Simulation summary

Within r2SCAN meta-GGA, LiBaMgSiN3 in C2/m is found to have a r2SCAN-calculated ε_inf of 4.93.
LiCdAl3As4 in P-43m was studied in r2SCAN meta-GGA, where its r2SCAN-calculated ε_inf equals 8.69.
Tl2CdO2 in P-3m1 was studied in r2SCAN meta-GGA, where its r2SCAN-calculated ε_inf equals 7.85.
Si12B13O24N13 in P-6 was studied in r2SCAN meta-GGA, where its r2SCAN-calculated ε_inf equals 2.61.
Within r2SCAN meta-GGA, HgCdBe2Te4 in I-4 is found to have a r2SCAN-calculated ε_inf of 8.39.
Within r2SCAN meta-GGA, Cd2SF2 in P4_2/nmc is found to have a r2SCAN-calculated ε_inf of 3.98.
Ba8Ga4HfTiTe2O24 in R-3m was studied in r2SCAN meta-GGA, where its r2SCAN-calculated ε_inf equals 4.03.
Within r2SCAN meta-GGA, CuHgSi3P5 in C2 is found to have a r2SCAN-calculated ε_inf of 12.46.
O3-NaScO2 in R-3m was studied in r2SCAN meta-GGA, where its r2SCAN-calculated ε_inf equals 3.56.
Within r2SCAN meta-GGA, Mg3BN3 in P63/mmc is found to have a r2SCAN-calculated ε_inf of 3.84.
Within r2SCAN meta-GGA, GaAlSb2 in R3m is found to have a r2SCAN-calculated ε_inf of 12.50.
Within r2SCAN meta-GGA, Sr2CuGa2P3 in P-6m2 is found to have a r2SCAN-calculated ε_inf of 10.68.
Within r2SCAN meta-GGA, La2O2Te in I4/mmm is found to have a r2SCAN-calculated ε_inf of 6.21.
Within r2SCAN meta-GGA, lithium metaaluminate in Fd-3m is found to have a r2SCAN-calculated ε_inf of 2.93.
chalcopyrite copper indium disulfide in I-42d was studied in r2SCAN meta-GGA, where its r2SCAN-calculated ε_inf equals 9.04. Measurements on it find an electronic permittivity of 6.3 (chalcopyrite, from refractive index squared).
Mg9PdSi10P20 in I-4 was studied in r2SCAN meta-GGA, where its r2SCAN-calculated ε_inf equals 9.19.